AlCuSeTe(010) slab (space group Cc), thickness t = 16.3 Å | WC | EA: 3.70 eV
F$_{7}$In$_{3}$Se, 2D sheet | GGA-PBEsol (remark: doubtful) | EA: 4.52 eV
SiN2 (space group Pa-3), (110) surface, 4.7 Å film | LDA | EA: 5.28 eV
lanthanum indium oxide (LaInO$_{3}$) (space group P2$_{1}$/m), (010) facet, thickness t = 8.2 Å | HISS+SOC | EA: 1.94 eV
AuCoF$_{6}$ (space group P$\bar{1}$), 2D sheet, number of layers: 1 | r²SCAN+rVV10 | EA: 7.28 eV
hafnium germanate (HfGeO$_{4}$) (space group P$\bar{4}$2$_{1}$m), (100) facet, thickness t = 9.2 Å | TASK | EA: 2.82 eV
Cu$_{2}$O$_{2}$S$_{2}$Sr$_{2}$Zn(100) slab (space group I4/mmm), thickness t = 4.0 Å | MS-PBEl | EA: 1.62 eV
tin(IV) sulfide (SnS$_{2}$) (space group I$\bar{4}$2d), (110) facet, thickness t = 6.1 Å | GGA-PBEsol | EA: 5.36 eV [measured: SnS2 (P-3m1): electron affinity 4.24 eV]